Within DFT (PBEsol), HgCd₄S₂Se₃ (No. 160) is found to have a lowest optical phonon at the zone centre (negative if imaginary) of 19.98 cm⁻¹. Within DFT-LDA, a S_Cl center (next to 1 Mg and 2 Mn) in a sheet of MnMg₂Cl₆ (1/18 substitution) (remark: doubtful) is found to have an electron affinity of 6.04 eV. A Br_I center in Zn₂NI (No. 62) (1/8 substitution) was studied in DD-r2SCANH, where its calculated widest gap near the Fermi level equals 3.348 eV and its calculated gap between filled and empty levels equals 3.348 eV. A neutral v_Co center (site 4 of 7) in Ni₃Co₁₃ (No. 38) (32-atom simulation cell, Ni-rich chemical potentials) was studied in SevenNet-0 (machine-learned potential), where its formation energy equals 1.02 eV. Within AM05+U, Gd substituting for Y in Y3Pt2Au3 (P31m) (1 in 9) is found to have a density of states within about 0.4 eV of the Fermi level of 0.561 states/eV per atom, a spin polarisation near the Fermi level of 1.81 %, a net spin moment of the cell of 7.242 μB and a largest spin moment on one atom of 6.922 μB. Within revTPSS, a neutral v_Ge center in cristobalite-type germanium dioxide (No. 92) (24-atom simulation cell, O-rich chemical potentials) (remark: doubtful: it includes the strain energy of another functional's geometry) is found to have a formation energy of 6.18 eV. Within DFT-LDA, the (10-10) surface of Y3CBi (P63/mmc) (17.5 Å film) (remark: doubtful: it includes the strain energy of another functional's geometry) is found to have a surface energy of 0.81 J/m2. A La_Sr center in Ag₂SrSi₂ (No. 139) (1/5 substitution) was studied in PET-OMAD-S (machine-learned potential), where its substitution energy equals -0.90 eV. a NiRuTi₂Ge₂(100) slab (No. 31) (thickness t = 5.7 Å) was studied in HSE03, where its calculated band gap equals 0.00 eV. A neutral v_Ba center (next to 4 Au and 3 Cu) in CuAuBa₂ (No. 26) (32 atoms/cell) was studied in HSE03, where its density of states within about 0.4 eV of the Fermi level equals 0.589 states/eV per atom. Within DFT (PBEsol), a neutral Fe_Pd center in PdFe₄Nb (No. 216) (24-atom cell, μi = μi(pure element)) is found to have a formation energy of 0.37 eV. Within HSE06 hybrid DFT, FeRuBa₂O₆ (No. 225) (remark: not the ground state) is found to have a density of states within about 0.4 eV of the Fermi level of 0.003 states/eV per atom and a largest spin moment on one atom of 4.130 μB. A neutral Te vacancy (site 2 of 3) in Sc5SbTe5 (P-1) (33-atom cell, from the pure elements) was studied in PET-OMat-S (machine-learned potential), where its formation energy equals 3.32 eV. A Pt_Cu center in L12 Cu₃Pd (No. 221) (1/24 substitution) was studied in r2SCAN meta-GGA, where its substitution energy equals -0.09 eV. A Pb_Cu center (site 1 of 2) in copper selenophosphate (Cu₃PSe₄) (No. 31) (1/12 substitution) was studied in r2SCAN meta-GGA, where its lattice constant a equals 8.064 Å, its lattice constant b equals 6.621 Å, its lattice constant c equals 6.387 Å, its mean distance from the doped site to its 4 nearest neighbours equals 2.925 Å and its change in volume per atom equals 4.502 %. TiHfPb₂O₆ (No. 8) was studied in HSE06 hybrid DFT, where its calculated widest gap near the Fermi level equals 3.848 eV and its calculated gap between filled and empty levels equals 3.848 eV. Within SOGGA, the (010) surface of Au5Cu (Cmmm) (12.2 Å film) is found to have a work function of 4.97 eV. Within HSE12s, a 2D sheet of AsSe₂ (No. 12) (number of layers: 3) is found to have a calculated smallest direct gap of 1.833 eV. Within vdW-DF-C09, a Ru₂NbZr(110) slab (No. 225) (thickness t = 6.7 Å) (remark: doubtful) is found to have a density of states within about 0.2 eV of the Fermi level of 0.783 states/eV per atom. a SnTi₄PN₂(112̄0) slab (No. 187) (thickness t = 7.8 Å) was studied in r2SCAN meta-GGA, where its surface energy equals 1.76 J/m2. Within r2SCAN meta-GGA, Ga₇InP₅As₃ (No. 8) is found to have a lattice constant a of 25.92 Å, a lattice constant b of 3.948 Å, a lattice constant c of 6.850 Å and a β of the conventional cell of 95.09 °. Ta₃C₂N (No. 40) was studied in r2SCAN meta-GGA, where its mean distance from C to its 5 nearest neighbours equals 2.179 Å. Within DFT (PBEsol), a Sb_S center (3-fold site) in Zn₂PbCs₂S₄ (No. 12) (1/12 substitution) is found to have a net spin moment of the cell of 0.995 μB and a largest spin moment on one atom of 0.125 μB. Within HSE06 hybrid DFT, a (001) film of Au4Cu2Zn3 (about 12 Å thick (on the ordered crystal's own axes), with Ag for the outermost Au) is found to have a calculated band gap of 0.00 eV. Within r2SCAN meta-GGA, Al₄AuAg₃O₈ (No. 44) is found to have a formation energy of -2.22 eV/atom. Rh₄Ir₃Co₃La₂ (No. 44) was studied in DFT (PBEsol), where its mean distance from Co to its 8 nearest neighbours equals 2.562 Å. A neutral v_La center in AlLa₂Si₂ (No. 127) (30 atoms/cell) was studied in BEEF-vdW, where its density of states within about 0.4 eV of the Fermi level equals 0.467 states/eV per atom. Within r2SCAN meta-GGA, a Sn_As center (site 1 of 3) in In₆NP₂As₃ (No. 1) (1/12 substitution) is found to have a lattice constant a of 4.125 Å, a lattice constant b of 7.243 Å, a lattice constant c of 11.01 Å, a mean distance from the doped site to its 4 nearest neighbours of 2.725 Å and a change in volume per atom of 0.903 %. Cs2CaCdI6 (P-3m1) was studied in PET-OMat-S (machine-learned potential), where its formation energy equals -1.43 eV/atom. Within N12-SX, the (100) surface of Sr2TeH2 (I4/mmm) (12.3 Å film) is found to have a calculated smallest direct gap of 0.849 eV. A Zr_Ti center (site 2 of 3) in Ti₃Pb₂SrO₉ (No. 6) (1/6 substitution) was studied in r2SCAN meta-GGA, where its substitution energy equals -0.71 eV. Within PBEsol+DMFT, C substituting for N (next to 3 Hf and 3 Zr) in HfZr2NbN4 (R-3m) (25% C) is found to have a largest lasting moment of a d shell in the paramagnet of 0.080 μB and a largest instantaneous moment of a d shell of 1.601 μB.